First-principles data

Ge3C in P3m1 / LDA / DOS near EF (about ±0.2 eV) 0.205 states/eV per atom / average Fermi velocity 4.714 10⁵ m/s / polycrystalline shear modulus in the Voigt-Reuss-Hill approximation 59.67 GPa / Hill-averaged Young's modulus 150.2 GPa / elastic stiffness coefficient c11 166.4 GPa / elastic stiffness coefficient c12 66.90 GPa